First-principles data

CaNbB4 (P6/mmm) by r2SCAN+rVV10 → ρλ along the c-axis 19.13 10⁻¹⁶ Ω m²
WPtRu (P4/nmm) by DFT-PBEsol → ρλ along the c-axis 33.54 10⁻¹⁶ Ω m², ν (Hill average) 0.308, aggregate compressional wave velocity V_P 5.184 km/s, transverse wave speed c_T in a polycrystalline solid 2.730 km/s, Debye temperature derived from elastic moduli 371.1 K
LaY2HfO (P4/mmm) by DFT-r2SCAN → ρλ along the c-axis 9.784 10⁻¹⁶ Ω m²
ordered W0.5Mo0.5Pd2 (P4/mmm) by DFT-r2SCAN → ρλ along the c-axis 11.27 10⁻¹⁶ Ω m²